DFT results

Within r²SCAN, La2Sc3 (R-3m) is found to have a lattice constant a of 3.478 Å, a lattice constant c of 41.39 Å, a density of 4.740 g/cm³, a mean distance to the nearest neighbour of 3.352 Å and a shortest distance between two atoms of 3.217 Å.
Pb substituting for Sb (site 3 of 3) in La4Ni3Sb8 (Fmm2) (1 in 16) was studied in r²SCAN, where its lattice constant a equals 8.867 Å, its lattice constant b equals 8.847 Å, its lattice constant c equals 20.03 Å, its mean distance from the doped site to its 3 nearest neighbours equals 2.570 Å and its change in volume per atom equals 0.382 %.
Within r²SCAN, Ti8Ta2Al4C5Cl (R3m) (dopant pair: middle) is found to have a lattice constant a of 6.212 Å, a lattice constant c of 48.93 Å and a shortest distance between the two Cl atoms of 6.805 Å.
HfTiMnRh (P4mm) was studied in r²SCAN, where its lattice constant a equals 3.102 Å, its lattice constant c equals 6.249 Å, its density equals 10.61 g/cm³, its mean distance to the nearest neighbour equals 2.648 Å and its shortest distance between two atoms equals 2.591 Å.
Within GGA-PBEsol, PtCo2Ni2Al5 (Cm) is found to have a lattice constant a of 7.089 Å, a lattice constant b of 4.082 Å, a lattice constant c of 8.702 Å, a density of 7.741 g/cm³, a mean distance to the nearest neighbour of 2.448 Å and a mean distance from Ni to its 8 nearest neighbours of 2.496 Å.
Within r²SCAN, Y3Zn2Al3 (Cmcm) is found to have a lattice constant a of 4.422 Å, a lattice constant b of 10.59 Å and a lattice constant c of 14.72 Å.
Within r²SCAN, substitutional iridium on the titanium site in cubic TiS2 (sublattice concentration 1/16) is found to have a lattice constant a of 9.783 Å, a mean distance from the doped site to its 6 nearest neighbours of 2.408 Å and a change in volume per atom of -0.837 %.
Substitutional tin on the antimony site (site 3 of 4) in In5Al2Sb7 (Imm2) (sublattice concentration 1/14) was studied in r²SCAN, where its lattice constant a equals 4.562 Å, its lattice constant b equals 31.99 Å, its lattice constant c equals 6.411 Å, its mean distance from the doped site to its 4 nearest neighbours equals 2.783 Å and its change in volume per atom equals 0.015 %.
Within r2SCAN+D3(BJ), substitutional carbon on the nitrogen site (site 2 of 3) in Al2B4N5P (P1) (sublattice concentration 1/15) is found to have a lattice constant a of 4.864 Å, a lattice constant b of 4.864 Å, a lattice constant c of 6.920 Å, a mean distance from the doped site to its 3 nearest neighbours of 1.556 Å and a change in volume per atom of -1.048 %.
Bi substituting for Mg in Mg2AgInS4 (I-42m) (1 in 10) was studied in r²SCAN, where its lattice constant a equals 5.810 Å, its lattice constant c equals 11.45 Å, its mean distance from the doped site to its 4 nearest neighbours equals 2.775 Å and its change in volume per atom equals 2.341 %.
Within GGA-PBEsol, a slab model of the (100) surface of IrB (thickness: approx. 8 Å) is found to have a lattice constant a of 2.845 Å, a lattice constant b of 5.206 Å, a mean distance to the nearest neighbour of 2.018 Å and a height between the outermost atoms of 7.028 Å.
Within HSE06, substitutional tungsten on the molybdenum site in Rb2MoO2S2 (C2/c) (sublattice concentration 1/4) is found to have a lattice constant a of 11.93 Å, a lattice constant b of 7.356 Å, a lattice constant c of 10.35 Å, a mean distance from the doped site to its 2 nearest neighbours of 1.751 Å and a change in volume per atom of 0.151 %.
Substitutional cadmium on the titanium site in Ti3Cu3O (Fd-3m) (sublattice concentration 1/12) was studied in r²SCAN, where its lattice constant a equals 11.22 Å, its mean distance from the doped site to its 2 nearest neighbours equals 2.486 Å and its change in volume per atom equals 1.676 %.
Substitutional nickel on the boron site in wurtzite BP (sublattice concentration 1/36) was studied in r²SCAN, where its lattice constant a equals 3.195 Å, its lattice constant c equals 5.333 Å, its mean distance from the doped site to its 4 nearest neighbours equals 2.106 Å and its change in volume per atom equals 0.926 %.
Substitutional germanium on the antimony site in La3Sb (Pm-3m) (sublattice concentration 1/8) was studied in r²SCAN, where its lattice constant a equals 4.990 Å, its mean distance from the doped site to its 12 nearest neighbours equals 3.452 Å and its change in volume per atom equals -0.749 %.
Within r²SCAN, substitutional indium on the scandium site in Sc2ZrN2 (R-3m) (sublattice concentration 1/14) is found to have a lattice constant a of 3.233 Å, a lattice constant c of 24.06 Å, a mean distance from the doped site to its 3 nearest neighbours of 2.716 Å and a change in volume per atom of 0.381 %.